{"formula": "iridium(IV) oxide", "sg": "No. 136", "case": "platinum impurity atoms dissolved, rich limits set by the pure elements or spontaneous vacancies, ignoring other compounds", "xc": "optB86b-vdW on r2SCAN geometries", "remark": "the same calculation in r2SCAN missed its lab check; this route is in doubt", "equilibrium activation energy for diffusion by the Ir vacancy mechanism, relative to its most stable site (Ir-rich limit) [eV]": 7.53, "equilibrium E_a for Ir-vacancy-assisted diffusion from the ground-state site, O-rich [eV]": 4.69}